## polar orthorhombic ZrO₂ (space group 29) with a cation-site Ti fraction of 6.25%, 0% biaxial strain relative to the polar phase's (001) plane, lowest-energy orientation for this phase, one Zr₃₀Ti₂O₆₄ SQS cell
r²SCAN results
remark: not checked against measurements
energy difference from the polar Pca2_1 film, E − E_film(Pca2_1): 0.0 meV per formula unit

## scandium-doped tetragonal Hf₀.₅Zr₀.₅O₂ (space group P42/nmc) with Sc on 6.25% of its cation sites and compensating vacancies on 1.56% of its O sites, -1% biaxial strain relative to the polar phase's (111) plane, lowest-energy orientation for this phase, one Hf₁₅Zr₁₅Sc₂O₆₃ SQS cell
r²SCAN+rVV10 results
remark: this method missed its lab check
energy difference from the polar Pca2_1 film, E − E_film(Pca2_1): 28.8 meV per formula unit

## monoclinic (P21/c) Hf0.5Zr0.5O2 with Ce on 6.25% of the cation sites, clamped to the polar phase's (001) plane at -1% biaxial strain, in its own lowest orientation, one quasi-random Hf15Zr15Ce2O64 cell
HSE06 on r²SCAN+rVV10 geometries results
remark: not checked against measurements
energy difference from the polar Pca2_1 film, E − E_film(Pca2_1): -39.5 meV per formula unit

## antipolar orthorhombic (Pbca) ZrO₂ doped with 3.12 cat.% Ca, charge-compensated by oxygen vacancies on 1.56% of the O sites, +2% biaxial strain relative to the polar phase's (001) plane, lowest-energy orientation for this phase, one Zr₃₁CaO₆₃ SQS cell
GGA-PBEsol results
remark: not checked against measurements
energy difference from the polar Pca2_1 film, E − E_film(Pca2_1): -20.2 meV per formula unit

## tetragonal (P42/nmc) Hf0.5Zr0.5O2 with Si on 6.25% of the cation sites, clamped to the polar phase's (111) plane at 0% biaxial strain, in its own lowest orientation, one quasi-random Hf15Zr15Si2O64 cell
GGA-PBEsol results
remark: the same calculation in r2SCAN+rVV10 missed its lab check; the tetragonal cell is distorted, and is tetragonal only on average
energy difference from the polar Pca2_1 film, E − E_film(Pca2_1): -15.0 meV per formula unit

## polar o-ZrO₂ with 6.25% of the cations replaced by Gd and 1.56% of the O sites left vacant as compensation, -3% biaxial strain relative to the polar phase's (001) plane, lowest-energy orientation for this phase, one Zr₃₀Gd₂O₆₃ SQS cell
r²SCAN results
remark: not checked against measurements
energy difference from the polar Pca2_1 film, E − E_film(Pca2_1): -56.5 meV per formula unit

## antipolar orthorhombic (Pbca) ZrO₂ doped with 3.12 cat.% Sr, charge-compensated by oxygen vacancies on 1.56% of the O sites, -3% biaxial strain relative to the polar phase's (001) plane, lowest-energy orientation for this phase, one Zr₃₁SrO₆₃ SQS cell
r²SCAN+rVV10 results
remark: not checked against measurements
energy difference from the polar Pca2_1 film, E − E_film(Pca2_1): -84.5 meV per formula unit

## monoclinic (P21/c) Hf0.5Zr0.5O2 with Y on 6.25% of the cation sites and compensating vacancies on 1.56% of the O sites, clamped to the polar phase's (001) plane at 0% biaxial strain, in its own lowest orientation, one quasi-random Hf15Zr15Y2O63 cell
r²SCAN results
remark: not checked against measurements
energy difference from the polar Pca2_1 film, E − E_film(Pca2_1): -35.0 meV per formula unit

## antipolar orthorhombic (Pbca) Hf₀.₅Zr₀.₅O₂ doped with 3.12 cat.% Mg, charge-compensated by oxygen vacancies on 1.56% of the O sites, +3% biaxial strain relative to the polar phase's (111) plane, lowest-energy orientation for this phase, one Zr₁₆Hf₁₅MgO₆₃ SQS cell
GGA-PBEsol results
remark: not checked against measurements
energy difference from the polar Pca2_1 film, E − E_film(Pca2_1): 6.8 meV per formula unit

## antipolar orthorhombic (Pbca) ZrO2 with Mg on 3.12% of the cation sites and compensating vacancies on 1.56% of the O sites, clamped to the polar phase's (111) plane at -3% biaxial strain, in its own lowest orientation, one quasi-random Zr31MgO63 cell
r²SCAN results
remark: not checked against measurements
energy difference from the polar Pca2_1 film, E − E_film(Pca2_1): -17.8 meV per formula unit

## antipolar HfO₂, orthorhombic, SG 61 (Pbca), in-plane lattice fixed to the polar phase's (001) plane at 0% biaxial strain, most stable orientation of this phase
r²SCAN results
remark: not checked against measurements
energy difference from the polar Pca2_1 film, E − E_film(Pca2_1): -14.4 meV per formula unit

## orthorhombic antipolar HfO₂ (space group No. 61, Pbca) containing cerium on 6.25% of its cation sites, 0% biaxial strain relative to the polar phase's (111) plane, lowest-energy orientation for this phase, one Hf₃₀Ce₂O₆₄ SQS cell
r²SCAN+rVV10 results
remark: not checked against measurements
energy difference from the polar Pca2_1 film, E − E_film(Pca2_1): -14.3 meV per formula unit

## antipolar orthorhombic (Pbca) Hf₀.₅Zr₀.₅O₂ doped with 6.25 cat.% La, charge-compensated by oxygen vacancies on 1.56% of the O sites, +2% biaxial strain relative to the polar phase's (001) plane, lowest-energy orientation for this phase, one Hf₁₅Zr₁₅La₂O₆₃ SQS cell
r²SCAN results
remark: not checked against measurements
energy difference from the polar Pca2_1 film, E − E_film(Pca2_1): -11.6 meV per formula unit

## polar o-HfO₂ with 3.12% of the cations replaced by Sr and 1.56% of the O sites left vacant as compensation, -3% biaxial strain relative to the polar phase's (001) plane, lowest-energy orientation for this phase, one Hf₃₁SrO₆₃ SQS cell
r²SCAN results
remark: not checked against measurements
energy difference from the polar Pca2_1 film, E − E_film(Pca2_1): -61.3 meV per formula unit

## antipolar orthorhombic (Pbca) HfO₂ doped with 3.12 cat.% Mg, charge-compensated by oxygen vacancies on 1.56% of the O sites, +3% biaxial strain relative to the polar phase's (111) plane, lowest-energy orientation for this phase, one Hf₃₁MgO₆₃ SQS cell
r²SCAN+rVV10 results
remark: not checked against measurements
energy difference from the polar Pca2_1 film, E − E_film(Pca2_1): 3.8 meV per formula unit

## ZrO₂ with the tetragonal P42/nmc structure, in-plane lattice fixed to the polar phase's (001) plane at 0% biaxial strain, most stable orientation of this phase
r²SCAN+rVV10 results
remark: this method missed its lab check
energy difference from the polar Pca2_1 film, E − E_film(Pca2_1): 32.5 meV per formula unit